transition-state theory on r2SCAN+rVV10 predicts that tris(acetylacetonato)ruthenium adsorbed on a full inhibitor layer of bis(dimethylamino)dimethylsilane (bound by SiMe2(NMe2)2 + H* → SiC4H12N* + C2H7N; 2.1 per nm²), less one molecule per cell, on a-SiO2 with an OH site density of 4.1 sites/nm² (surface cell area 1.45 nm², p = 10 Pa) (remark: not checked against measurements; one patch of a glass that a learned potential made; the reference layer relaxed to a lower form; the slab has a lower form; with estimated vibrations) has a log10 of the equilibrium site occupancy (fraction of sites) by the intact molecule at 250 °C, neglecting reactions of -4.6.